Simulation summary

Q: What does PET-MAD-S 1.6 (machine-learned potential) give for Mg4TeO3 [P63mc] (remark: doubtful: the cell and its end members may not have kept one structure)?
A: The excess enthalpy over a mechanical mixture of P63mc MgTe and P63mc MgO is 250.2 meV per atom.